Calculated properties

According to RPBE//r2SCAN+rVV10, the etch step CCl4(g) → CCl3 (on 2 Re) + Cl (on 3 Re), where the CCl3 is held only through its Cl, with no bond from its C to the surface (CCl4 breaking its C-Cl bond) on clean Re(0001) (1.05 nm² cell) (remark: not checked against measurements) has a ΔE‡ relative to the adsorbed state of 0.01 eV, a transition state energy with respect to the separated reactants of 0.12 eV and an overall energy barrier (largest energy rise from any state to any later state) of 0.12 eV.
According to LAK ΔSCF on r2SCAN geometries, a Zn atom (with a share of the trapped electrons; neighbours O at 1.94, 2.00 and 2.36 Å; nearest metal Ga at 2.42 Å; 1.54 Å from the defect) at an O vacancy (charge 0; the missing O was bonded to 1 Ga and 3 Zn; nearest metals Ga at 1.5 Å, Zn at 1.5 Å, Zn at 2.6 Å, Zn at 2.7 Å and Ga at 3.6 Å) in amorphous InGaZnO₄ (remark: not checked against measurements; a learned potential made the glass) has an EB(Zn 2p) − ⟨EB(Zn 2p, defect-free film)⟩ of 0.41 eV.
At the rev-vdW-DF2 level, the dissociation of adsorbed CH₃ into adsorbed CH₂ and H on Ir(111) with 7.8 preadsorbed CH₃ per nm² (1.03 nm² cell) (remark: this method missed its lab check on clean surfaces' barriers) shows an energy barrier for the surface reaction from the adsorbed initial state of 0.30 eV and a difference in gas-referenced transition-state energy between the covered and clean surfaces (covered − clean) of 1.03 eV.
At the r2SCAN molecular dynamics level, a primary knock-on nitrogen atom in Al1 N1 (No. 186) (wurtzite structure, bonded to 4 Al, 192-atom cell at 0 K, kicked about 3° off [0001], 69° from pointing at a bonded neighbour, on a line that passes 0.2 Å from the Al atom 3.1 Å ahead, one trajectory after a recoil of 74 eV) shows a number of surviving Al vacancies of 0.00, a number of surviving N vacancies of 1, a number of surviving interstitials, off-site atoms and antisites of 2, a like-atom replacement count of 0.00 and a distance between the initial and final positions of the primary knock-on atom (PKA) of 3.6 Å.
At the ωB97X-D3(BJ) level, the bimolecular gas-phase exchange MoO₂Br₂ + Al(CH₃)₂Cl → MoO₂BrCl + Al(CH₃)₂Br shows a newly formed Mo–Cl bond distance in product 1 of 2.24 Å, a MBO of the newly formed Mo–Cl bond in product 1 of 1.00, a q_Mo (Hirshfeld, product 1) of 0.86 e, a new Al–Br bond length in the second product of 2.27 Å, a Mayer bond order between the newly bonded Al and Br atoms in the second product of 1.12 and an Al Hirshfeld charge (product 2) of 0.55 e.
At the rev-vdW-DF2 level, the SiHF_ads → SiH_ads + F_ads step on the Ru/Si-terminated surface of CsCl-type RuSi(110) (remark: not checked against measurements) shows a reaction energy at infinite separation of the adsorbed species of 0.76 eV.
According to a collision-limit estimate on ωB97M(2)//PBE0-D3(BJ), the gas-phase reaction [ScF3]2 → 2 ScF3 (remark: not checked against measurements) has a common logarithm of an upper bound on the high-pressure-limit rate constant in s⁻¹ at 200 °C of -8.9, a common logarithm of an upper bound on the high-pressure-limit rate constant in s⁻¹ at 300 °C of -4.1 and a common logarithm of an upper bound on the high-pressure-limit rate constant in s⁻¹ at 400 °C of -0.8.
At the ωB97X-D3(BJ) level, gaseous Sn(hmds)2 (name: bis(bis(trimethylsilyl)amido)tin) shows a Sn Hirshfeld charge of 0.45 e and a Hirshfeld charge on each bis(trimethylsilyl)amido ligand of -0.23 e.
At the PBE0-D3(BJ) level, gaseous AsI shows a dipole moment of 0.66 D, a HOMO level of -6.55 eV, a calculated E_gap (HOMO-LUMO) of 3.51 eV, a vibrational zero-point energy of 1.6 kJ mol⁻¹, a standard molar entropy at 298 K of 266 J/(mol K) and a harmonic vibrational frequency of the most intense IR band of 261 1/cm.
At the DD-PBE0 on HSE06 geometries level, Vac(C)–N(C) in 4H-SiC (No. 186) (4H polytype, charge 0, spin 1/2, on the hexagonal site of C and the quasi-cubic site of C, about Cs symmetry, nucleus: C with 4 Si at 1.87 to 2.01 Å, 3.43 Å from the atom with the most spin, mean of 2 alike) shows a ¹³C isotropic hyperfine parameter a_iso of 34.3 MHz, a dipolar part of the ¹³C hyperfine interaction, (A∥ − A_iso)/2 of 4.48 MHz and a net unpaired spin inside the atomic Voronoi polyhedron of 0.047 electrons.
According to ωB97X-D3(BJ), the reaction RhCl₃(g) + SiH₄(g) → Rh(SiH₃)Cl₂(g) + HCl(g) (remark: a ground state's spin is unsure) has a transition-state entropy at 298 K and 1 bar (relative to the separated reactants, triplet path) of -120.6 J/(mol K) and a zero-point contribution to the transition-state enthalpy (relative to the separated reactants, triplet path) of 0.2 kJ/mol.
According to RPBE//r2SCAN+rVV10, the reaction OH(surface) + 1/2 Cl2(g) → Cl(surface) + 1/2 O2(g) + 1/2 H2(g) on rearranged model of amorphous SiO₂ with OH termination in which chlorine replaces 0.7 OH groups per square nanometer (1.45 nm² cell) (remark: not checked against measurements; one patch of a glass that a learned potential made) has a mean ΔE_rxn from zero up to this coverage of 1.59 eV.
At the HSE06 on r2SCAN geometries level, an In atom (neighbours O at 2.07, 2.14, 2.17 and 2.33 Å; nearest metal Zn at 3.01 Å; 2.53 Å from the defect) at an O vacancy (charge +1; the missing O was bonded to 1 In and 3 Zn; nearest metals Zn at 1.9 Å, Zn at 2.5 Å, In at 2.5 Å, Zn at 2.7 Å and Zn at 3.0 Å) in amorphous In-Zn-O with In:Zn = 1:2 (remark: a learned potential made the glass; this form is never the stable one in HSE06) shows a spin-up minus spin-down s-electron count in the atomic PAW sphere of 0.071 electrons, a p-electron spin moment of the atom within its PAW sphere of 0.052 electrons and a local d spin magnetization in the PAW sphere of 0.007 electrons.
At the RPBE ΔSCF on r2SCAN+rVV10 geometries level, a Si atom (bonded to 3 H and N, and to 2 Mo of the surface) of intact adsorbed trisilylamine on clean Mo(110) (coverage 0.89 per nm²) (remark: not checked against measurements; partly dissociated, with a bond stretched by over 18%; at best metastable, as a reacted form is lower) shows a Si 2p3/2 binding energy plus the adsorbate-free surface's work function, minus the 2p3/2 binding energy of Si bonded to 3 H and N in gaseous SiH₃(NSi₂H₆) of -2.18 eV.
According to PBEsol at r2SCAN's lattice, the point defect Hᵢ in anatase (TiO₂) (charge +1, Cs symmetry, local vibrational mode: the highest of 2, mainly a stretch of O-H) has a harmonic frequency of 3409 1/cm.
At the scalar-relativistic LDA level, the isolated neutral P–Nb diatomic system (lowest electronic state found, head-on collision, by centre-of-mass energy) (remark: not checked against measurements) shows a distance of closest approach at 1000 eV of 0.525 Å and a distance of closest approach at 3000 eV of 0.3542 Å.